Computed values

Al7GaN8 [Cm, No. 8], Ni(Ga) center, ordered phase of the alloy by HSE06 (remark: this method missed its lab check on levels) => E_ZPL (electron capture, initial charge 0) 3.07 eV, Franck-Condon shift d_FC for capture of an electron by a center of charge 0 0.64 eV, mean phonon energy E_ph for capture of an electron by the 0 charge state 87 meV, lower limit on the Huang–Rhys factor for electron capture by a center of charge 0 7.3, classical NMP barrier (e⁻ capture, initial charge state 0) 2.31 eV, PL peak position for radiative electron capture by the 0 charge state 2.43 eV
ferroelectric NbLiO3, Ce(Li) center by HSE06 (remark: not checked against measurements) => zero-phonon line (ZPL) for hole capture at q = +2 2.95 eV, relaxation energy for hole capture in charge state +2 1.11 eV, average phonon energy ⟨ħω⟩ for hole trapping at a defect of charge +2 70 meV, S (Huang–Rhys, lower bound) for h⁺ capture at q = +2 15.9, classical barrier for nonradiative hole capture in charge state +2 0.77 eV, emission peak energy for radiative hole capture in charge state +2 1.85 eV
ferroelectric orthorhombic ZrO2, B(i) center by r2SCAN with HSE06 band edges (remark: a lower state may be missing) => zero-phonon line (ZPL) for hole capture at q = -1 3.88 eV, relaxation energy for hole capture in charge state -1 0.87 eV, average phonon energy ⟨ħω⟩ for hole trapping at a defect of charge -1 68 meV, S (Huang–Rhys, lower bound) for h⁺ capture at q = -1 12.8, classical barrier for nonradiative hole capture in charge state -1 2.59 eV, PL band width W(300 K) for hole capture by the -1 state 0.62 eV
alpha-AlF3 [R-3c, No. 167], Mo(Al) center by HSE06 => E_ZPL (electron capture, initial charge +1) 6.04 eV, Franck-Condon shift d_FC for capture of an electron by a center of charge +1 1.52 eV, mean phonon energy E_ph for capture of an electron by the +1 charge state 88 meV, lower limit on the Huang–Rhys factor for electron capture by a center of charge +1 17.3, classical NMP barrier (e⁻ capture, initial charge state +1) 3.36 eV, PL peak position for radiative electron capture by the +1 charge state 4.52 eV
InAl7N8 [Cm], interstitial As, an ordered alloy by r2SCAN with HSE06 band edges (remark: a lower state may be missing) => zero-phonon line (ZPL) for hole capture at q = 0 2.27 eV, relaxation energy for hole capture in charge state 0 0.61 eV, average phonon energy ⟨ħω⟩ for hole trapping at a defect of charge 0 73 meV, S (Huang–Rhys, lower bound) for h⁺ capture at q = 0 8.4, classical barrier for nonradiative hole capture in charge state 0 1.12 eV, PL band width W(300 K) for hole capture by the 0 state 0.53 eV
w-AlN, C(Al) center by r2SCAN with HSE06 band edges (remark: this method missed its lab check on levels) => zero-phonon line (ZPL) for hole capture at q = 0 3.87 eV, relaxation energy for hole capture in charge state 0 1.27 eV, average phonon energy ⟨ħω⟩ for hole trapping at a defect of charge 0 72 meV, S (Huang–Rhys, lower bound) for h⁺ capture at q = 0 17.6, classical barrier for nonradiative hole capture in charge state 0 1.34 eV, PL band width W(300 K) for hole capture by the 0 state 0.76 eV
BN [F-43m, No. 216], Al(i) center by HSE06 (remark: a lower state may be missing; the guest may have taken a host atom's site; this method missed its lab check on levels) => zero-phonon line (ZPL) for hole capture at q = 0 3.56 eV, relaxation energy for hole capture in charge state 0 1.15 eV, average phonon energy ⟨ħω⟩ for hole trapping at a defect of charge 0 109 meV, S (Huang–Rhys, lower bound) for h⁺ capture at q = 0 10.6, classical barrier for nonradiative hole capture in charge state 0 1.27 eV, emission peak energy for radiative hole capture in charge state 0 2.41 eV
YAG (Al5Y3O12), Na(Y) center by DD-RSH-CAM => E_ZPL (electron capture, initial charge -1) 5.30 eV, Franck-Condon shift d_FC for capture of an electron by a center of charge -1 1.57 eV, mean phonon energy E_ph for capture of an electron by the -1 charge state 67 meV, lower limit on the Huang–Rhys factor for electron capture by a center of charge -1 23.5, classical NMP barrier (e⁻ capture, initial charge state -1) 2.21 eV, PL peak position for radiative electron capture by the -1 charge state 3.73 eV
GaInZnO4 [R3m, No. 160], Mg(Ga) center by DD-RSH-CAM (remark: a lower state may be missing; this method missed its lab check on levels) => E_ZPL (electron capture, initial charge 0) 2.54 eV, Franck-Condon shift d_FC for capture of an electron by a center of charge 0 1.53 eV, mean phonon energy E_ph for capture of an electron by the 0 charge state 43 meV, lower limit on the Huang–Rhys factor for electron capture by a center of charge 0 35.8, classical NMP barrier (e⁻ capture, initial charge state 0) 0.17 eV, PL peak position for radiative electron capture by the 0 charge state 1.02 eV
sinoite (Si2ON2), Sc(Si) center by DD-RSH-CAM (remark: a lower state may be missing; this method missed its lab check on levels) => E_ZPL (electron capture, initial charge 0) 6.19 eV, Franck-Condon shift d_FC for capture of an electron by a center of charge 0 1.31 eV, mean phonon energy E_ph for capture of an electron by the 0 charge state 89 meV, lower limit on the Huang–Rhys factor for electron capture by a center of charge 0 14.8, classical NMP barrier (e⁻ capture, initial charge state 0) 4.53 eV, PL peak position for radiative electron capture by the 0 charge state 4.87 eV
beta-Si3N4, Rh(Si) center by DD-RSH-CAM => zero-phonon line (ZPL) for hole capture at q = -2 3.57 eV, relaxation energy for hole capture in charge state -2 0.82 eV, average phonon energy ⟨ħω⟩ for hole trapping at a defect of charge -2 101 meV, S (Huang–Rhys, lower bound) for h⁺ capture at q = -2 8.1, classical barrier for nonradiative hole capture in charge state -2 2.29 eV, emission peak energy for radiative hole capture in charge state -2 2.75 eV
C40 MoSi2, B(i) center by HSE06 (remark: an unsure finite-size correction; a lower state may be missing; a charge may not be stable; this method missed its lab check on levels) => zero-phonon line (ZPL) for hole capture at q = +2 0.32 eV, relaxation energy for hole capture in charge state +2 0.09 eV, emission peak energy for radiative hole capture in charge state +2 0.23 eV, PL band width W(300 K) for hole capture by the +2 state 0.16 eV
wurtzite CdS, N(i) center by DD-RSH-CAM (remark: a lower state may be missing; this method missed its lab check on levels) => zero-phonon line (ZPL) for hole capture at q = 0 1.80 eV, relaxation energy for hole capture in charge state 0 0.91 eV, average phonon energy ⟨ħω⟩ for hole trapping at a defect of charge 0 56 meV, classical barrier for nonradiative hole capture in charge state 0 0.22 eV, emission peak energy for radiative hole capture in charge state 0 0.90 eV, PL band width W(300 K) for hole capture by the 0 state 0.60 eV
ZrHfO4 [P-1, No. 2], Ta(Zr) center, ordered phase of the alloy by DD-RSH-CAM (remark: this method missed its lab check on levels) => zero-phonon line (ZPL) for hole capture at q = 0 5.24 eV, relaxation energy for hole capture in charge state 0 0.98 eV, average phonon energy ⟨ħω⟩ for hole trapping at a defect of charge 0 82 meV, S (Huang–Rhys, lower bound) for h⁺ capture at q = 0 11.9, classical barrier for nonradiative hole capture in charge state 0 4.65 eV, emission peak energy for radiative hole capture in charge state 0 4.26 eV
rutile TiO2, Cr(i) center by r2SCAN with HSE06 band edges (remark: a lower state may be missing) => E_ZPL (electron capture, initial charge +4) 2.10 eV, Franck-Condon shift d_FC for capture of an electron by a center of charge +4 0.69 eV, mean phonon energy E_ph for capture of an electron by the +4 charge state 79 meV, lower limit on the Huang–Rhys factor for electron capture by a center of charge +4 8.7, classical NMP barrier (e⁻ capture, initial charge state +4) 0.72 eV, emission FWHM at room temperature for electron capture in charge state +4 0.58 eV
zinc-blende BP, C(i) center by r2SCAN with HSE06 band edges (remark: a lower state may be missing) => zero-phonon line (ZPL) for hole capture at q = 0 1.05 eV